Within HISS, cubic HfIrMgRh [No. 216] is found to have a theoretical energy band gap of 0.00 eV.
Within hybrid DFT (HSE06), cubic HfIrRhSn [No. 216] is found to have a theoretical energy band gap of 0.00 eV.